Computed values

Formula & Space group & Functional & Mean atomic volume [Å³ per atom] \\
\hline
tetragonal Co$_{4}$IrPd$_{2}$PtSi$_{4}$ & I$\bar{4}$2m, No. 121 & r²SCAN & 13.6 \\